Calculated properties

[HSE06 hybrid DFT] ordered In₀.₅Al₀.₅Au (P4/mmm) (remark: doubtful: the cell is unstable against strain in DFT): elastic constant C11 = 71.83 GPa, elastic constant C12 = 93.12 GPa, elastic constant C13 = 68.93 GPa, elastic constant C33 = 74.05 GPa, elastic constant C44 = -37.81 GPa
[EAM (force field)] AuAgAl2 (P4/mmm): elastic constant C11 = 90.62 GPa, elastic constant C12 = 105.4 GPa, elastic constant C13 = 83.17 GPa, elastic constant C33 = 134.5 GPa, elastic constant C44 = 30.31 GPa